Calculations on niobium gallium carbide MAX phase in P6$_{3}$/mmc, #194 (at 300 K) with DFT-r2SCAN (remark: metallic, and in good metals electrons carry most of the heat; the lattice part leaves out scattering by electrons, so may be too high) yield an electronic thermal conductivity by Wiedemann Franz at 300 K of 31 W/(m K), a lattice thermal conductivity of 16 W/(m K), an isotopically pure lattice thermal conductivity of 17 W/(m K), a lattice thermal conductivity in 100 nm grains of 9.3 W/(m K), a lattice thermal diffusivity of 6.9 mm²/s, an isochoric heat capacity of 2.37 MJ/(m³ K) and a heat capacity weighted anharmonic linewidth percent of frequency of 0.72.